With r²SCAN+rVV10, we obtain for one H2O molecule in amorphous SiO2 of ordinary density, built by bond switching (remark: not checked against measurements; the glass is a bond-switching model) a solution energy at the most stable site (relative to the free gas, negative if bound, median of 5 cells) of -0.61 eV and an E_sol + ΔZPE (lowest-energy site, free-gas reference, negative if bound, median of 5 cells) of -0.48 eV.

Calculations on one Ar atom in amorphous phase of GeS2 with r²SCAN on r²SCAN+rVV10 geometries (remark: not checked against measurements; a learned potential made the glass) yield a solution energy at the most stable site (relative to the free gas, negative if bound, median of 5 cells) of 0.00 eV.

With rev-vdW-DF2 on r²SCAN+rVV10 geometries, we obtain for one N2 molecule in amorphous phase of AlN (remark: not checked against measurements; a learned potential made the glass; for the intact gas, which may also react with the glass; in some cells the gas is partly an ion, which semilocal DFT favours) a solution energy at the most stable site (relative to the free gas, negative if bound, median of 5 cells) of 2.40 eV.

With r²SCAN+rVV10, we obtain for one CO2 molecule in porous low-k organosilicate glass (SiCOH) with two methyl groups per three Si atoms (simulated as Si27C18O45H54) (remark: not checked against measurements; the glass is a bond-switching model) a solution energy at the most stable site (relative to the free gas, negative if bound, median of 5 cells) of -0.41 eV and an E_sol + ΔZPE (lowest-energy site, free-gas reference, negative if bound, median of 5 cells) of -0.39 eV.

With PBE0-D3(BJ) on r²SCAN+rVV10 geometries, we obtain for one N2 molecule in non-crystalline SiCN hydrogenated to 21 at.% H (cell formula Si46N32C26H28) (remark: not checked against measurements; the glass is a bond-switching model; for the intact gas, which may also react with the glass; in some cells counted from a lower form of the glass) a solution energy at the most stable site (relative to the free gas, negative if bound, median of 5 cells) of -0.25 eV.

With PBE0-D3(BJ) on r²SCAN+rVV10 geometries, we obtain for one H2O molecule in methyl-terminated OSG (SiCOH) with Me/Si ≈ 0.33 (Si30C10O55H30 cell) (remark: not checked against measurements; the glass is a bond-switching model) a solution energy at the most stable site (relative to the free gas, negative if bound, median of 5 cells) of -0.45 eV.

With r²SCAN on r²SCAN+rVV10 geometries, we obtain for one Ar atom in amorphous phase of Al2O3 (remark: not checked against measurements; a learned potential made the glass; in some cells counted from a lower form of the glass) a solution energy at the most stable site (relative to the free gas, negative if bound, median of 5 cells) of 1.41 eV.

With r²SCAN on r²SCAN+rVV10 geometries, we obtain for one Ar atom in a-Si:H (10% H, H12Si108 cell) (remark: not checked against measurements; a learned potential made the glass) a solution energy at the most stable site (relative to the free gas, negative if bound, median of 5 cells) of 0.30 eV.

Calculations on one HCl molecule in hydrogenated amorphous silicon carbonitride (SiCN:H) with 39% H (modelled as Si36N22C28H54) with r²SCAN on r²SCAN+rVV10 geometries (remark: not checked against measurements; the glass is a bond-switching model; for the intact gas, which may also react with the glass) yield a solution energy at the most stable site (relative to the free gas, negative if bound, median of 5 cells) of -0.23 eV.

Calculations on one Ne atom in Si40O40N18C10H14 model of amorphous SiOCN with 11 at.% hydrogen with PBE0-D3(BJ) on r²SCAN+rVV10 geometries (remark: not checked against measurements; the glass is a bond-switching model) yield a solution energy at the most stable site (relative to the free gas, negative if bound, median of 5 cells) of -0.09 eV.

Calculations on one He atom in amorphous phase of Al2SiO5 with r²SCAN on r²SCAN+rVV10 geometries (remark: not checked against measurements; a learned potential made the glass; in some cells counted from a lower form of the glass) yield a solution energy at the most stable site (relative to the free gas, negative if bound, median of 5 cells) of 0.07 eV.

With r²SCAN+rVV10, we obtain for one Ne atom in a-SiC:H with 42 at.% H (modeled as Si40C44H60) (remark: not checked against measurements; the glass is a bond-switching model) a solution energy at the most stable site (relative to the free gas, negative if bound, median of 5 cells) of -0.13 eV and an E_sol + ΔZPE (lowest-energy site, free-gas reference, negative if bound, median of 5 cells) of -0.12 eV.

With PBE0-D3(BJ) on r²SCAN+rVV10 geometries, we obtain for one Ne atom in amorphous Si2N2O (remark: not checked against measurements; a learned potential made the glass) a solution energy at the most stable site (relative to the free gas, negative if bound, median of 5 cells) of 0.02 eV.

Calculations on one H2O molecule in organosilicate glass (SiCOH) with one methyl group to each Si (modelled as Si22C22O33H66) with r²SCAN on r²SCAN+rVV10 geometries (remark: not checked against measurements; the glass is a bond-switching model) yield a solution energy at the most stable site (relative to the free gas, negative if bound, median of 5 cells) of -0.41 eV.

Calculations on one CO molecule in amorphous Si4O5N2 with r²SCAN on r²SCAN+rVV10 geometries (remark: not checked against measurements; a learned potential made the glass; for the intact gas, which may also react with the glass; in some cells a lower site may be missing) yield a solution energy at the most stable site (relative to the free gas, negative if bound, median of 5 cells) of 0.11 eV.

Calculations on one Cl2 molecule in glassy phosphosilicate network of composition Si32P4O74 with 0.125 P atoms per Si with PBE0-D3(BJ) on r²SCAN+rVV10 geometries (remark: not checked against measurements; the glass is a bond-switching model) yield a solution energy at the most stable site (relative to the free gas, negative if bound, median of 5 cells) of -0.38 eV.

With PBE0-D3(BJ) on r²SCAN+rVV10 geometries, we obtain for one He atom in a-C:H (36 at.% H, C96H54) (remark: not checked against measurements; the glass is a bond-switching model) a solution energy at the most stable site (relative to the free gas, negative if bound, median of 5 cells) of -0.04 eV.

Calculations on one HF molecule in non-crystalline silicon oxycarbide containing 9 atom % C but no H (simulation cell Si42C10O64) with PBE0-D3(BJ) on r²SCAN+rVV10 geometries (remark: not checked against measurements; the glass is a bond-switching model; for the intact gas, which may also react with the glass) yield a solution energy at the most stable site (relative to the free gas, negative if bound, median of 5 cells) of -0.44 eV.

With r²SCAN+rVV10, we obtain for one He atom in amorphous Nb2O5 (remark: not checked against measurements; a learned potential made the glass) a solution energy at the most stable site (relative to the free gas, negative if bound, median of 5 cells) of -0.04 eV and an E_sol + ΔZPE (lowest-energy site, free-gas reference, negative if bound, median of 5 cells) of -0.01 eV.

With r²SCAN+rVV10, we obtain for one H2O molecule in a-SiOₓ (x = 1.5, Si44O66 model) (remark: not checked against measurements; the glass is a bond-switching model) a solution energy at the most stable site (relative to the free gas, negative if bound, median of 5 cells) of -0.65 eV and an E_sol + ΔZPE (lowest-energy site, free-gas reference, negative if bound, median of 5 cells) of -0.56 eV.

With PBE0-D3(BJ) on r²SCAN+rVV10 geometries, we obtain for one triplet O2 molecule in 7 at.% F-doped silica glass (SiOF) modeled as Si36F8O68 (remark: not checked against measurements; the glass is a bond-switching model; the search can miss sites where the gas takes an electron or reacts) a solution energy at the most stable site (relative to the free gas, negative if bound, median of 5 cells) of -0.21 eV.

Calculations on one H2 molecule in amorphous Al3O3N with rev-vdW-DF2 on r²SCAN+rVV10 geometries (remark: not checked against measurements; a learned potential made the glass; for the intact gas, which may also react with the glass) yield a solution energy at the most stable site (relative to the free gas, negative if bound, median of 5 cells) of 0.44 eV.

Calculations on one H2O molecule in SiO2 (amorphous, Si:OH = 6:1, model formula Si36O75H6) with r²SCAN on r²SCAN+rVV10 geometries (remark: not checked against measurements; the glass is a bond-switching model) yield a solution energy at the most stable site (relative to the free gas, negative if bound, median of 5 cells) of -0.60 eV.

Calculations on one H2O molecule in amorphous phase of InGaZnO4 with rev-vdW-DF2 on r²SCAN+rVV10 geometries (remark: not checked against measurements; a learned potential made the glass; for the intact gas, which may also react with the glass) yield a solution energy at the most stable site (relative to the free gas, negative if bound, median of 5 cells) of -0.50 eV.